{"compound": "MgInAlS4", "space_group": "Imma", "method": "r2SCAN+rVV10", "energy of formation [eV per atom]": -1.21}
{"compound": "BaIr4Ge4", "space_group": "I4/m", "method": "DFT-r2SCAN", "energy of formation [eV per atom]": -0.43}
{"compound": "Ga3WMo3Se11", "space_group": "P321", "method": "r2SCAN+rVV10", "energy of formation [eV per atom]": -0.70}
{"compound": "In3GaS4", "space_group": "Pm", "method": "DFT-r2SCAN", "energy of formation [eV per atom]": -0.69}
{"compound": "BaCaCdSb2", "space_group": "Cmc21", "method": "r2SCAN+rVV10", "energy of formation [eV per atom]": -1.07}
{"compound": "Mg2Ti3O8", "space_group": "Pmn21", "method": "r2SCANh", "energy of formation [eV per atom]": -3.26}
{"compound": "InSiSe", "space_group": "R-3m", "method": "DFT-r2SCAN", "energy of formation [eV per atom]": -0.41}
{"compound": "Li2PdH4", "space_group": "Cmce", "method": "DFT-r2SCAN", "energy of formation [eV per atom]": -0.33}